Simulation summary

crystal, system, method, remark, projectile dNN (t = 416.4 fs) [angstrom]
CH₃-passivated Si(111) surface with every top Si atom bonded to one CH₃, "one impact of a neutral 25 eV Ar atom, incident along the normal, on a line that passes 1.03 Å from H 2.3 Å above the top and 1.30 Å from H 2.3 Å above the top, slab at 0 K, depths below the host's highest atom, negative above it", r2SCAN molecular dynamics, "one trajectory, not a mean", 2.47